Calculated properties

We ran TASK on Ga_i point defect near the interface of a-Al2O3 on a-InGaZn4O7 (4.7 Å into the amorphous Al2O3 from interface 1, bonded to 5 O at charge +3, bonded to 1 Al + 2 O at charge +1) (remark: one site in one model; shallow levels aren't counted) and found that its energetically favored charge state with the Fermi level at the top of the valence band of amorphous InGaZn4O7 is 3 e and its q at EF = E_CBM of amorphous InGaZn4O7 is 1 e.
When an O atom (of a hydroxyl; neighbours Zn at 2.14 Å (which has 4 O), In at 2.24 Å (6 O), In at 2.38 Å (6 O); H at 0.988 Å; 0.99 Å from the defect) at interstitial H (charge -1; as a hydroxyl; nearest metals In at 2.6 Å, In at 2.6 Å, In at 2.8 Å, In at 2.9 Å and Zn at 2.9 Å) in amorphous 10:1:1 indium-gallium-zinc oxide is calculated with r2SCAN ΔSCF (remark: a learned potential made the glass; metals trap two of the electrons, and in HSE06 such forms are almost never as stable as charge +1; includes a lasting rearrangement of the glass; without the cell's charged background, about 0.2 eV higher per unit of positive charge), the O 1s XPS binding energy shift vs. the mean over O atoms in the defect-free film is 1.14 eV.